Computed values

We ran r2SCAN+rVV10 on the reaction O-H* + Ru(EtCp)2 → O-Ru(EtCp)* + EtCpH (Ru(EtCp)2 = bis(ethylcyclopentadienyl)ruthenium) at a full inhibitor layer of bis(dimethylamino)dimethylsilane (bound by SiMe2(NMe2)2 + H* → SiC4H12N* + C2H7N; 2.1 per nm²), less one molecule per cell, on amorphous SiO$_2$ with 4.1 OH/nm² (A = 1.45 nm² per cell) (remark: one patch of a glass that a learned potential made; the reference layer relaxed to a lower form; the slab has a lower form) and found that its partial charge of the reacting O atom at the transition state from Bader analysis is -1.56 e, its partial charge of the reacting H atom at the transition state from Bader analysis is 0.21 e, its partial charge of the reacting Ru atom at the transition state from Bader analysis is 0.79 e and its partial charge of the reacting C atom at the transition state from Bader analysis is -0.12 e.
When the reaction O-H* + MoOCl4 → O-MoOCl3* + HCl on amorphous Al$_2$O$_3$ with 7.2 OH/nm² (A = 1.11 nm² per cell) is calculated with r2SCAN+rVV10 (remark: one patch of a glass that a learned potential made; other bonds change too; the slab has a lower form), the partial charge of the reacting O atom at the transition state from Bader analysis is -1.19 e, the partial charge of the reacting H atom at the transition state from Bader analysis is 0.54 e, the partial charge of the reacting Mo atom at the transition state from Bader analysis is 2.52 e and the partial charge of the reacting Cl atom at the transition state from Bader analysis is -0.62 e.
We ran r2SCAN+rVV10 on the reaction MoO2Cl2 → MoO2Cl* + Cl* at a full inhibitor layer of butylphosphonic acid (bound by BuPO3H2 + OH* → PC4H10O3* + H2O; 3.3 per nm²) on amorphous HfO$_2$ with 6.7 OH/nm² (A = 1.19 nm² per cell) (remark: an unconfirmed saddle; one patch of a glass that a learned potential made) and found that its partial charge of the reacting O atom at the transition state from Bader analysis is -1.29 e, its partial charge of the reacting Hf atom at the transition state from Bader analysis is 2.69 e, its partial charge of the reacting Mo atom at the transition state from Bader analysis is 2.61 e and its partial charge of the reacting Cl atom at the transition state from Bader analysis is -0.70 e.